compound  space group  case  method  remark  result
MgTiF6  Fm-3m  -  GGA-PBEsol  doubtful  hole mass (harmonic mean over directions) 3.067 m_e
C₄H₆N₂S₂Sn  Pmmn, No. 59  P = 2 GPa  r²SCAN+rVV10+SOC  doubtful  hole mass (harmonic mean over directions) 2.731 m_e
C₉H₆FNO₃Se  P-1, No. 2  -  r²SCAN+D3(BJ)  doubtful  hole mass (harmonic mean over directions) 3.418 m_e
Mg₂ZnCdSeTe₃  Pm, No. 6  -  EV93  -  hole mass (harmonic mean over directions) 0.481 m_e
C6H3F3  C2/c  at 3 GPa  rVV10  doubtful  hole mass (harmonic mean over directions) 5.769 m_e
Ga₄Al₄Se₇S  P3m1, No. 156  -  LDA  -  hole mass (harmonic mean over directions) 0.428 m_e
InAlO₃  R3c, No. 161  under biaxial strain of -1.5% in the (0001) plane, other dimensions fixed  r²SCAN  -  hole mass (harmonic mean over directions) 2.319 m_e; energy relative to the unstrained cell 8.344 meV/atom; mean in-plane stress, positive in tension -9.053 GPa
Rb2SCl4Br2  I4/mmm  -  optPBE-vdW  -  hole mass (harmonic mean over directions) 1.735 m_e